DFT results

orthorhombic BaSrPb2O6 [Imm2, No. 44] by r2SCAN (remark: doubtful: the cell and its end members may not have kept one structure) → BaPbO3–SrPbO3 mixing energy (Imma endmembers as reference) 5.148 meV/atom